Simulation summary

Crystal, Case, Method, Wiberg bond order from Hf to the ligand's O, Wiberg bond order from Hf to hydroxide, Lowest Wiberg bond order from Hf to water, Highest Wiberg bond order from Hf to water
[Hf(H3SiO4)(OH)(H2O)5]2+ in water, "distorted pentagonal bipyramidal, singlet, ligand bound by 1 O, protonated at O ×3; ligand, in any protonation state: silicate", ωB97M-V/SMD//B3LYP-D4 with no outer waters, 0.77, 0.94, 0.33, 0.42